Computed values

With hybrid DFT (HSE06), we obtain for monoclinic NiPd5Ag2 in P2/m, no. 10 an E_f of -0.2 eV/atom. With hybrid DFT (HSE06), we obtain for orthorhombic BaCu2VS4 in I222, no. 23 an E_f of -1.1 eV/atom. Calculations on trigonal TaWNb2C4 in P3m1, no. 156 with PET-OMat-S (machine-learned potential) yield an E_f of -0.2 eV/atom. With hybrid DFT (HSE06), we obtain for tetragonal Ag2ZnPbTe4 in I-4, no. 82 an E_f of -0.3 eV/atom.